{"compound": "BH3 on Ir(111) precovered with 0.25 ML O in fcc sites, (2×2) cell", "system": "molecular adsorption, coverage 0.98 nm⁻²", "method": "r2SCAN+rVV10", "remark": "at best metastable, as a reacted form is lower in r2SCAN+rVV10", "shortest bond from adsorbate B to surface Ir [Å]": 2.06, "shortest bond from adsorbate H to surface Ir [Å]": 1.68, "largest change in B-H bond length on adsorption [Å]": 0.185}